{"formula": "cobalt(II) iodide", "sg": "P3̄m1, trigonal", "case": "2D form, 1-layer", "xc": "LDA", "mean density of states in a window of roughly ±0.2 eV centred on EF [states/eV per atom]": 0.909, "spin polarisation in the vicinity of the Fermi level [%]": 92.74, "largest on-site spin moment [Bohr magnetons]": 0.838}